DFT results

optB88-vdW//r2SCAN+rVV10 gives tetrakis(dimethylamido)hafnium adsorbed on a full inhibitor layer of trimethoxy(propyl)silane (bound by Si(nPr)(OMe)3 → SiC5H13O2* + CH2O* + ½ H2; 2.0 per nm²), less one molecule per cell, on clean W(110) (surface cell area 1.48 nm²) (remark: not checked against measurements; the reference layer relaxed to a lower form) an energy of molecular adsorption, with negative values meaning bound of -1.90 eV. optB88-vdW//r2SCAN+rVV10 predicts that trichloro(cyclopentadienyl)hafnium adsorbed on a full inhibitor layer of aniline (bound by aniline → C6H6N* + ½ H2; 1.9 per nm²) on clean Ru(0001) (surface cell area 1.57 nm²) (remark: not checked against measurements) has an energy of molecular adsorption, with negative values meaning bound of -2.17 eV. ωB97M-V//r2SCAN+rVV10 gives tricarbonyl(2,3-dimethylbutadiene)ruthenium adsorbed on a full inhibitor layer of acetic acid (bound by AcOH + NH2* → C2H3O2* + NH3; 4.3 per nm²) on amorphous Si3N4 with 4.3 NH2 and 4.3 NH per nm² (1.16 nm² cell) (remark: not checked against measurements; one patch of a glass that a learned potential made; the slab has a lower form) an energy of molecular adsorption, with negative values meaning bound of -0.80 eV. optB88-vdW//r2SCAN+rVV10 predicts that (cyclopentadienyl)tris(dimethylamido)hafnium adsorbed on a full inhibitor layer of bis(dimethylamino)dimethylsilane (bound by SiMe2(NMe2)2 + H* → SiC4H12N* + C2H7N; 2.1 per nm²) on amorphous SiO$_2$ with 4.1 OH per 100 Å² of surface (surface cell area 1.45 nm²) (remark: not checked against measurements; one patch of a glass that a learned potential made; the slab has a lower form) has an energy of molecular adsorption, with negative values meaning bound of -1.12 eV. r2SCAN+rVV10 predicts that HfI4 adsorbed on OH-covered Cu$_2$O(100) (5.6 bridging OH per nm²), a model for native Cu oxide (surface cell area 1.43 nm²) (remark: not checked against measurements; includes a rearrangement of the surface) has an energy of molecular adsorption, with negative values meaning bound of -2.02 eV.